DFT results

With vdW-DF-cx, we obtain for ScHfPtPd (space group F-43m, No. 216) (remark: doubtful: it includes the strain energy of another functional's geometry) a formation energy of -0.95 eV per atom.

Calculations on Mo4SnGeC2 (space group P-6m2, No. 187) with LDA yield a formation energy of -0.13 eV per atom.

Calculations on Cu2CdGeSSe3 (space group Cm, No. 8) with GGA-PBEsol yield a formation energy of -0.35 eV per atom.

With GGA-PBEsol, we obtain for Ti3Pt4 (space group I4/mmm, No. 139) a formation energy of -0.82 eV per atom.

Calculations on MgPb3Sn2Te6 (space group P3m1, No. 156) with GGA-PBEsol yield a formation energy of -0.41 eV per atom.

Calculations on La2NiZn (space group Fm-3m, No. 225) with r²SCAN yield a formation energy of -0.21 eV per atom.

With PET-OMat-S (machine-learned potential), we obtain for TaTiSi (space group Fmmm, No. 69) a formation energy of -0.64 eV per atom.

With PET-OMat-S (machine-learned potential), we obtain for Sr3Ag2Zn2P4 (space group P-3m1, No. 164) a formation energy of -0.72 eV per atom.